Calculated properties

hexagonal La2O3, C incorporated on the O sublattice, charge -1, spin 1/2, on the O site with 6 La at a mean 2.73 Å, about D3d symmetry, nucleus: La with 6 O at 2.39 to 2.78 Å and 1 C at 2.73 Å, 2.73 Å from the atom with the most spin, mean of 6 alike by r2SCAN on HSE06 geometries (remark: the isotropic part lacks core polarization) -> isotropic HFCC for lanthanum-139 48.7 MHz, anisotropic ¹³⁹La hyperfine coupling constant b (A∥ = a + 2b) 15.3 MHz